According to PBEsol on HSE06 geometries, Zn on Ga's site next to a vacancy of As in zinc-blende GaAs (space group F-43m) (charge -1, spin 1/2, about Cs symmetry, nucleus: As with 4 Ga at 2.44 to 2.49 Å, 2.49 Å from the atom with the most spin, mean of 2 alike) (remark: this charge is never the stable one; the isotropic part lacks core polarization; in a test radical the isotropic part was over 25% off the all-electron value) has an isotropic ⁷⁵As hyperfine coupling a of 114 MHz and an axial ⁷⁵As hyperfine coupling b (A∥ = a + 2b) of 15.2 MHz.